Computed values

Formula	Space group	Case	Method	Result
trigonal C4HfIn4	P-3m1, trigonal	gap: own, wavelength: 365, period: 100, width: 30, height: 150	Meep, on PBEsol	polarization extinction ratio (PER) of the wire grid at 365 nm 34.7 dB; TM transmittance of the wire-grid polarizer at 365 nm 64 %
scheelite-type sodium cerium molybdate	I-4, tetragonal	-	r2SCAN+U, with HSE06's ε∞	frequency of the highest optical mode at the Γ point (LO–TO splitting included) 924 cm^-1; maximum principal refractive index n_max 1.94
hexagonal AuGeSm	P63mc, hexagonal	-	r²SCAN	formation energy from the elements -0.9 eV atom⁻¹
monoclinic Ga2Se5	C2/m, monoclinic	-	HSE	calculated direct gap Eg^dir 2.13 eV
Bi3InTe6	R3m	-	Boltzmann equation in r2SCAN+rVV10	fractional contribution of intermode tunnelling to κph at T = 300 K from the phonon Boltzmann equation in r2SCAN 17.56 %; r2SCAN+vdW average phonon linewidth-to-frequency ratio at 300 K 4.6 %; average lattice thermal conductivity at 300 K from the Boltzmann transport equation with r2SCAN 0.75 W/(m·K)
tetragonal AsBrCd2	I-42d, tetragonal	-	r2SCAN+rVV10	magnetic moment 0.0 μ_B/atom
orthorhombic GeLa4Te3	Cmmm, orthorhombic	-	GGA-PBEsol	V/N 32 A^3/atom
SnGe3	P-4m2	(113) surface	r²SCAN	surface energy 0.9 J m-2